Relaxed structures from a DFT study of Cu on Ga's site at the As core of the Frank partial of vacancy type in GaAs (F-43m)

They can include metastable forms and reference structures, such as a clean host or a free molecule. Learned potentials proposed many of the starting structures, and made any amorphous part.

The defect in the dipole's cell (As308CuGa307, charge +2), relaxed in r2SCAN:
616
Lattice="21.3215 -21.2769 -1.8854 20.0624 21.2769 1.9412 0 0 16.0337" pbc="T T T"
As 23.971 -11.883 0.05
Ga 26.29 -11.052 0.024
As 26.288 -8.593 0.031
Ga 28.534 -7.626 0.001
As 33.07 -7.456 0.028
Ga 7.862 -6.638 0.044
Ga 35.275 -6.259 0.049
As 28.504 -5.216 0.019
Ga 24.006 -4.549 0.041
As 7.908 -4.173 0.033
Ga 30.55 -3.891 0.03
As 35.278 -3.734 0.048
Ga 10.27 -3.613 -0.032
Ga 3.349 -2.959 0.03
As 24.101 -2.114 0.038
Ga 29.538 -1.7 0.033
Ga 26.365 -1.225 0.02
As 3.493 -0.478 0.043
As 37.71 -0.355 0.049
As 19.108 -18.344 0.092
Ga 21.496 -17.584 0.093
As 21.588 -15.121 0.073
Ga 23.948 -14.348 0.057
Ga 16.951 -14.105 0.078
As 17.001 -11.637 0.072
Ga 19.35 -10.954 0.067
Ga 12.434 -10.404 0.079
As 19.376 -8.502 0.065
As 12.443 -7.947 0.091
Ga 21.701 -7.76 0.054
Ga 14.814 -7.388 0.062
As 21.703 -5.314 0.054
As 14.841 -4.954 0.064
Ga 17.19 -4.326 0.07
Ga 37.639 -2.85 0.054
As 17.238 -1.906 0.089
Ga 19.557 -1.171 0.068
Ga 12.663 -0.577 0.1
Ga 14.91 2.136 0.213
As 12.549 1.769 0.887
Ga 9.507 7.503 1.777
As 9.551 9.99 1.849
As 7.382 6.148 1.931
As 14.11 7.655 1.944
Ga 11.682 11.326 1.909
Ga 27.474 -14.305 2.021
As 27.48 -11.801 2.033
Ga 29.695 -10.649 1.993
As 29.763 -8.18 2.019
Ga 25.149 -7.778 2.038
Ga 31.888 -6.793 2.035
As 25.145 -5.325 2.041
Ga 27.403 -4.397 2.022
As 31.884 -4.273 2.035
As 4.499 -3.839 2.032
Ga 6.886 -3.169 2.037
Ga 34.057 -2.933 2.045
As 27.724 -1.964 2.027
Ga 22.996 -1.25 2.046
As 7.163 -0.666 2.024
As 34.068 -0.306 2.039
Ga 4.809 0.309 2.022
Ga 31.879 0.989 2.028
As 22.987 1.178 2.04
Ga 25.297 1.951 2.026
As 4.979 2.807 2.008
As 32.158 3.474 2.02
Ga 7.407 3.559 1.971
Ga 34.545 4.028 2.024
As 25.302 4.36 2.017
As 18.517 4.53 2.032
Ga 27.65 4.926 2.016
Ga 20.813 5.306 2.018
As 34.654 6.516 2.014
As 27.726 7.362 2.002
As 20.847 7.744 1.992
Ga 30.108 7.863 2.007
Ga 23.162 8.483 1.993
Ga 16.349 8.59 1.97
As 30.124 10.322 1.999
As 23.187 10.924 1.98
As 16.31 11.03 1.952
Ga 25.527 11.606 1.986
Ga 18.615 11.87 1.963
As 25.56 14.052 1.977
As 18.636 14.324 1.954
Ga 20.976 15.106 1.964
As 21.041 17.564 1.958
As 22.683 -18.409 2.101
Ga 17.941 -17.493 2.094
As 25.129 -15.155 2.063
As 18.066 -15.013 2.082
Ga 20.429 -14.283 2.078
As 20.48 -11.819 2.07
As 13.546 -11.337 2.073
Ga 22.818 -11.054 2.056
Ga 15.903 -10.719 2.076
As 22.838 -8.595 2.055
As 15.919 -8.266 2.077
As 8.957 -7.565 2.055
Ga 18.271 -7.625 2.07
Ga 11.308 -6.959 2.065
As 18.29 -5.187 2.074
As 11.32 -4.476 2.07
Ga 20.608 -4.456 2.061
Ga 13.729 -4.106 2.067
As 20.686 -2.019 2.061
As 13.694 -1.708 2.068
Ga 16.072 -1.066 2.077
Ga 38.951 0.453 2.051
As 16.239 1.329 2.075
Ga 18.511 2.101 2.054
Ga 13.922 5.26 2.137
As 11.483 4.818 2.569
As 12.736 1.524 3.374
As 10.855 6.928 3.709
Ga 12.911 8.303 3.917
As 12.894 10.731 3.925
As 15.148 14.257 3.943
As 17.501 17.6 3.948
As 19.967 20.876 3.949
Ga 26.281 -11.052 4.04
As 26.282 -8.591 4.044
As 12.445 -7.936 4.046
Ga 28.515 -7.6 4.019
As 33.071 -7.459 4.042
As 28.495 -5.198 4.031
Ga 24.011 -4.553 4.049
Ga 30.55 -3.889 4.036
As 35.277 -3.733 4.048
Ga 3.349 -2.96 4.028
Ga 29.535 -1.7 4.013
Ga 26.367 -1.233 4.044
As 3.497 -0.479 4.001
Ga 1.161 0.395 3.996
As 30.536 0.493 4.036
Ga 35.362 0.515 4.036
As 26.401 1.149 4.039
Ga 21.855 2.019 4.043
Ga 15.04 2.121 4.02
As 8.546 2.601 4.046
As 35.619 3.047 4.032
Ga 3.756 3.644 3.988
As 28.737 4.117 4.039
As 21.908 4.453 4.028
Ga 31.128 4.475 4.036
Ga 24.218 5.193 4.034
Ga 17.421 5.351 4.04
As 31.212 6.936 4.016
Ga 33.581 7.477 4.021
As 24.274 7.623 3.997
As 17.446 7.783 3.991
Ga 26.615 8.277 3.984
Ga 19.742 8.59 3.998
As 26.642 10.712 3.984
As 19.75 11.036 3.975
Ga 29.018 11.253 4
Ga 15.135 11.783 3.952
Ga 22.075 11.8 3.981
As 22.117 14.254 3.971
Ga 24.47 14.969 3.982
Ga 17.467 15.133 3.955
Ga 19.87 18.4 3.957
As 19.109 -18.344 4.102
Ga 21.498 -17.587 4.105
As 21.587 -15.123 4.085
Ga 23.946 -14.35 4.072
Ga 16.95 -14.11 4.085
As 23.966 -11.884 4.062
As 17.002 -11.642 4.078
Ga 19.352 -10.955 4.075
Ga 12.44 -10.392 4.061
As 19.378 -8.503 4.073
Ga 21.705 -7.763 4.061
Ga 14.813 -7.368 4.086
Ga 7.856 -6.634 4.06
Ga 35.274 -6.258 4.056
As 21.708 -5.316 4.063
As 14.832 -4.928 4.094
Ga 17.186 -4.321 4.077
As 7.896 -4.165 4.065
Ga 37.637 -2.848 4.062
As 24.102 -2.118 4.052
As 17.238 -1.899 4.064
Ga 19.556 -1.164 4.054
Ga 12.693 -0.772 4.123
As 37.709 -0.353 4.053
Ga 8.233 0.106 4.145
As 19.553 1.267 4.083
As 15.156 4.512 4.074
Ga 10.264 -3.64 4.177
Ga 11.007 3.108 4.254
As 10.344 -1.222 4.812
Ga 28.617 1.825 4.795
Ga 9.539 7.351 5.801
As 9.592 9.891 5.835
As 7.347 6.144 5.902
As 14 7.526 5.944
Ga 11.681 11.319 5.926
As 27.489 -11.81 6.038
Ga 29.709 -10.665 5.961
As 29.77 -8.188 6.006
Ga 31.883 -6.781 6.039
Ga 27.407 -4.399 6.045
As 31.882 -4.26 6.044
As 4.465 -3.85 6.041
As 27.743 -1.968 6.043
As 34.128 -0.334 6.048
Ga 4.66 0.336 6.03
Ga 31.937 0.868 6.038
As 22.94 1.167 6.046
Ga 25.222 1.911 6.031
As 4.949 2.818 5.999
As 32.155 3.41 6.029
Ga 7.369 3.594 6.012
Ga 34.531 4.018 6.035
As 25.339 4.342 6.022
Ga 27.673 5.06 6.02
Ga 20.808 5.295 6.036
As 34.652 6.508 6.027
As 27.713 7.459 6.009
As 20.862 7.736 5.997
Ga 30.113 7.882 6.014
Ga 16.256 8.521 5.983
Ga 23.174 8.484 6
As 30.131 10.337 6.007
As 23.189 10.924 5.987
As 16.283 10.983 5.961
Ga 25.534 11.588 5.994
Ga 18.593 11.847 5.974
As 25.56 14.039 5.989
As 18.626 14.308 5.963
Ga 20.968 15.098 5.971
As 21.039 17.559 5.962
As 22.691 -18.408 6.115
Ga 17.94 -17.492 6.103
As 25.139 -15.153 6.078
As 18.065 -15.012 6.092
Ga 20.428 -14.282 6.088
Ga 27.495 -14.318 6.05
As 20.481 -11.818 6.08
As 13.536 -11.316 6.079
Ga 22.818 -11.053 6.069
Ga 15.902 -10.73 6.082
As 22.84 -8.593 6.066
As 15.919 -8.282 6.08
Ga 25.15 -7.776 6.052
As 8.972 -7.572 6.061
Ga 18.268 -7.628 6.077
Ga 11.358 -7.09 6.078
As 25.147 -5.324 6.055
As 18.284 -5.191 6.079
As 11.406 -4.662 6.084
Ga 20.602 -4.461 6.066
Ga 13.74 -4 6.099
Ga 6.831 -3.167 6.065
Ga 34.071 -2.944 6.053
As 20.655 -2.026 6.068
As 13.847 -1.553 6.132
Ga 22.971 -1.26 6.053
Ga 16.2 -1.03 6.087
As 6.919 -0.639 6.087
Ga 38.96 0.452 6.059
As 16.052 1.373 6.127
Ga 18.386 2.112 6.075
As 18.506 4.538 6.062
Ga 13.91 5.074 6.079
As 12.088 3.449 6.402
As 10.377 -1.186 7.342
Ga 28.616 1.826 7.269
As 10.698 6.885 7.844
Ga 12.833 8.212 7.936
As 12.874 10.673 7.933
As 15.14 14.249 7.95
Ga 28.541 -7.634 8.034
As 33.066 -7.446 8.047
As 28.508 -5.221 8.044
As 7.912 -4.17 8.049
Ga 10.274 -3.614 7.985
Ga 3.35 -2.955 8.046
Ga 26.364 -1.227 8.035
Ga 8.327 0.208 7.965
Ga 1.158 0.397 8.035
As 30.534 0.494 8.037
As 26.4 1.154 8.027
As 8.576 2.827 8.046
As 35.62 3.044 8.04
Ga 3.767 3.647 8.005
As 28.736 4.123 8.008
As 21.92 4.451 8.037
Ga 31.128 4.476 8.016
Ga 24.226 5.192 8.01
As 31.212 6.938 8.017
Ga 33.577 7.492 8.025
As 24.274 7.623 8.009
As 17.456 7.786 7.982
Ga 26.616 8.275 8.029
Ga 19.75 8.59 7.99
As 26.64 10.708 8.01
As 19.751 11.035 7.979
Ga 29.014 11.249 8.01
Ga 15.112 11.765 7.955
Ga 22.076 11.797 7.987
As 22.11 14.249 7.979
Ga 24.459 14.96 7.986
Ga 17.462 15.131 7.962
As 17.502 17.601 7.955
Ga 19.876 18.403 7.964
As 19.992 20.88 7.956
As 19.108 -18.344 8.109
Ga 21.497 -17.583 8.113
As 21.59 -15.121 8.093
Ga 23.95 -14.346 8.084
Ga 16.952 -14.105 8.095
As 23.974 -11.882 8.071
As 17.002 -11.637 8.089
Ga 26.295 -11.054 8.052
Ga 19.351 -10.953 8.083
Ga 12.435 -10.403 8.095
As 26.292 -8.595 8.054
As 19.376 -8.501 8.082
As 12.443 -7.946 8.108
Ga 21.702 -7.761 8.07
Ga 14.814 -7.383 8.079
Ga 7.864 -6.638 8.06
Ga 35.273 -6.256 8.066
As 21.703 -5.314 8.071
As 14.838 -4.947 8.081
Ga 24.006 -4.55 8.057
Ga 17.189 -4.324 8.087
Ga 30.551 -3.892 8.053
As 35.278 -3.731 8.065
Ga 37.638 -2.849 8.071
As 24.099 -2.114 8.054
As 17.236 -1.904 8.109
Ga 29.535 -1.701 8.052
Ga 19.555 -1.17 8.085
Ga 12.693 -0.579 8.101
As 3.493 -0.472 8.059
As 37.71 -0.354 8.065
Ga 35.363 0.514 8.061
As 19.562 1.261 8.052
Ga 21.862 2.016 8.052
Ga 10.694 4.389 8.149
As 15.126 4.526 8.115
Ga 17.4 5.358 8.075
Ga 14.96 2.124 8.23
As 12.596 1.766 8.851
Ga 9.47 7.572 9.812
As 14.101 7.666 9.935
As 9.532 10.03 9.895
Ga 11.68 11.34 9.925
Ga 27.401 -4.395 10.041
As 4.502 -3.834 10.048
As 27.723 -1.963 10.044
As 7.169 -0.654 10.04
Ga 4.809 0.315 10.038
Ga 31.879 0.988 10.045
Ga 25.296 1.951 10.042
As 4.965 2.815 10.027
As 32.158 3.474 10.036
Ga 7.367 3.603 10.039
Ga 34.545 4.028 10.041
As 25.301 4.361 10.035
Ga 27.65 4.926 10.033
Ga 20.826 5.307 10.041
As 7.364 6.18 9.959
As 34.654 6.516 10.03
As 27.727 7.362 10.019
As 20.853 7.745 10.005
Ga 30.109 7.863 10.023
Ga 23.167 8.485 10.008
Ga 16.346 8.595 9.977
As 30.124 10.323 10.016
As 23.19 10.926 9.996
As 16.31 11.034 9.964
Ga 25.529 11.608 10.002
Ga 18.616 11.873 9.979
As 25.562 14.054 9.993
As 18.637 14.326 9.97
Ga 20.977 15.108 9.981
As 21.042 17.566 9.974
As 22.684 -18.41 10.122
Ga 17.941 -17.493 10.112
As 25.132 -15.156 10.092
As 18.066 -15.014 10.1
Ga 20.43 -14.283 10.097
Ga 27.48 -14.309 10.07
As 20.48 -11.819 10.087
As 27.483 -11.805 10.066
As 13.546 -11.336 10.089
Ga 22.817 -11.054 10.075
Ga 15.903 -10.718 10.092
Ga 29.704 -10.664 10.058
As 22.838 -8.595 10.072
As 15.918 -8.263 10.093
As 29.767 -8.189 10.059
Ga 25.148 -7.778 10.057
As 8.958 -7.564 10.072
Ga 18.271 -7.624 10.087
Ga 11.309 -6.957 10.082
Ga 31.888 -6.797 10.062
As 25.144 -5.325 10.059
As 18.288 -5.185 10.092
As 11.321 -4.473 10.088
Ga 20.607 -4.455 10.077
As 31.884 -4.274 10.056
Ga 13.728 -4.095 10.087
Ga 6.89 -3.166 10.051
Ga 34.057 -2.933 10.063
As 20.683 -2.018 10.079
As 13.688 -1.694 10.097
Ga 22.993 -1.249 10.062
Ga 16.072 -1.068 10.103
As 34.068 -0.306 10.057
Ga 38.951 0.454 10.068
As 22.986 1.179 10.058
As 16.248 1.325 10.116
Ga 18.518 2.098 10.078
As 18.535 4.528 10.062
Ga 13.998 5.272 10.131
As 11.573 4.758 10.517
As 12.734 1.53 11.447
As 10.87 6.878 11.673
Ga 12.907 8.297 11.914
As 12.89 10.729 11.934
Ga 28.511 -7.594 12.044
Ga 3.352 -2.959 12.045
Ga 29.535 -1.698 12.035
As 3.498 -0.478 12.017
Ga 1.161 0.395 12.013
As 35.619 3.046 12.049
Ga 3.757 3.643 12.022
As 31.212 6.936 12.033
Ga 33.581 7.477 12.037
As 24.274 7.624 12.015
As 17.453 7.79 11.997
Ga 26.616 8.278 12.001
Ga 19.748 8.594 12.008
As 26.643 10.713 12.001
As 19.753 11.04 11.989
Ga 29.019 11.253 12.016
Ga 15.133 11.783 11.964
Ga 22.079 11.802 11.997
As 15.148 14.258 11.957
As 22.12 14.257 11.988
Ga 24.473 14.972 11.998
Ga 17.467 15.135 11.971
As 17.501 17.602 11.964
Ga 19.87 18.401 11.973
As 19.967 20.877 11.965
As 19.109 -18.345 12.12
Ga 21.498 -17.588 12.125
As 21.587 -15.124 12.104
Ga 23.946 -14.352 12.096
Ga 16.949 -14.11 12.101
As 23.963 -11.886 12.082
As 17.001 -11.642 12.094
Ga 26.277 -11.052 12.064
Ga 19.35 -10.955 12.091
Ga 12.441 -10.392 12.078
As 26.279 -8.591 12.064
As 19.377 -8.503 12.089
As 12.445 -7.935 12.064
Ga 21.702 -7.762 12.077
As 33.076 -7.473 12.062
Ga 14.813 -7.365 12.102
Ga 7.856 -6.635 12.076
Ga 35.276 -6.263 12.074
As 21.706 -5.315 12.079
As 28.491 -5.194 12.052
As 14.829 -4.924 12.113
Ga 24.009 -4.551 12.065
Ga 17.185 -4.321 12.097
As 7.895 -4.165 12.081
Ga 30.549 -3.888 12.057
As 35.278 -3.736 12.066
Ga 37.638 -2.849 12.079
As 24.101 -2.116 12.068
As 17.235 -1.9 12.089
Ga 19.555 -1.165 12.074
Ga 26.365 -1.23 12.061
As 37.709 -0.354 12.07
As 30.537 0.494 12.054
Ga 35.362 0.515 12.053
As 26.402 1.152 12.055
As 19.555 1.267 12.109
Ga 21.857 2.019 12.064
Ga 15.037 2.128 12.055
As 8.541 2.608 12.063
As 28.738 4.119 12.057
As 15.16 4.522 12.103
As 21.91 4.454 12.054
Ga 31.129 4.475 12.053
Ga 24.221 5.194 12.055
Ga 17.427 5.358 12.063
Ga 10.262 -3.641 12.196
Ga 12.689 -0.767 12.166
Ga 8.238 0.107 12.166
Ga 10.996 3.132 12.241
As 10.341 -1.226 12.837
Ga 28.618 1.826 12.812
Ga 9.615 7.22 13.833
As 7.375 6.105 13.934
As 14.043 7.597 13.943
As 9.627 9.816 13.879
Ga 11.681 11.298 13.944
Ga 29.717 -10.681 13.968
As 29.772 -8.201 14.018
Ga 4.661 0.33 14.048
Ga 25.224 1.912 14.049
As 4.962 2.807 14.021
As 32.156 3.411 14.046
As 25.341 4.343 14.041
Ga 27.675 5.061 14.038
As 34.652 6.508 14.044
As 27.713 7.461 14.026
As 20.858 7.737 14.014
Ga 30.113 7.882 14.031
Ga 23.171 8.484 14.017
Ga 16.294 8.557 13.992
As 30.131 10.338 14.024
As 23.188 10.924 14.004
As 16.296 11.008 13.975
Ga 25.533 11.588 14.011
Ga 18.604 11.86 13.989
As 25.56 14.039 14.006
As 18.631 14.317 13.979
Ga 20.972 15.103 13.988
As 21.042 17.562 13.978
As 22.695 -18.41 14.132
Ga 17.939 -17.493 14.12
As 25.151 -15.159 14.094
As 18.063 -15.012 14.108
Ga 20.425 -14.283 14.104
Ga 27.514 -14.328 14.066
As 20.477 -11.818 14.096
As 27.493 -11.817 14.053
As 13.536 -11.316 14.096
Ga 22.813 -11.051 14.085
Ga 15.901 -10.731 14.097
As 22.836 -8.592 14.083
As 15.919 -8.282 14.095
Ga 25.144 -7.773 14.067
As 8.97 -7.572 14.078
Ga 18.268 -7.63 14.094
Ga 11.357 -7.09 14.096
Ga 31.886 -6.79 14.054
As 25.144 -5.321 14.071
As 18.284 -5.193 14.097
As 11.405 -4.664 14.103
Ga 20.602 -4.462 14.084
Ga 27.401 -4.389 14.059
As 31.884 -4.268 14.06
Ga 13.738 -4 14.122
As 4.464 -3.853 14.058
Ga 6.829 -3.168 14.081
Ga 34.072 -2.948 14.07
As 20.657 -2.027 14.085
As 27.742 -1.96 14.058
Ga 22.972 -1.26 14.07
Ga 16.191 -1.025 14.109
As 6.916 -0.647 14.101
As 34.128 -0.336 14.065
Ga 38.96 0.451 14.076
Ga 31.938 0.869 14.055
As 22.943 1.167 14.064
Ga 18.381 2.115 14.097
Ga 7.405 3.552 14.087
Ga 34.531 4.019 14.052
As 18.494 4.541 14.09
Ga 13.883 5.172 14.06
Ga 20.801 5.296 14.058
As 13.84 -1.554 14.171
As 16.044 1.38 14.16
As 11.863 3.847 14.373
Ga 28.618 1.828 15.286
As 10.354 -1.187 15.367
As 10.835 6.738 15.877
Ga 8.3 0.236 15.986
As 26.402 1.156 16.045
Ga 3.777 3.638 16.023
As 28.737 4.125 16.026
Ga 31.129 4.477 16.034
Ga 24.225 5.192 16.028
As 31.212 6.938 16.034
Ga 33.577 7.492 16.042
As 24.271 7.623 16.027
As 17.449 7.784 16
Ga 12.884 8.205 15.962
Ga 26.613 8.275 16.047
Ga 19.744 8.586 16.009
As 12.882 10.667 15.951
As 26.638 10.708 16.027
As 19.749 11.033 15.996
Ga 29.013 11.249 16.027
Ga 15.119 11.763 15.974
Ga 22.074 11.795 16.005
As 15.143 14.247 15.968
As 22.109 14.247 15.996
Ga 24.457 14.959 16.003
Ga 17.465 15.131 15.98
As 17.503 17.601 15.972
Ga 19.877 18.403 15.981
As 19.992 20.879 15.973
Ga 1.16 0.395 16.052
As 30.534 0.495 16.054
Ga 35.363 0.513 16.078
As 19.563 1.26 16.068
Ga 21.863 2.016 16.069
As 8.684 2.775 16.064
As 35.619 3.043 16.056
As 15.048 4.543 16.124
As 21.918 4.451 16.054
Ga 17.345 5.352 16.089
Cu 10.705 4.375 16.324
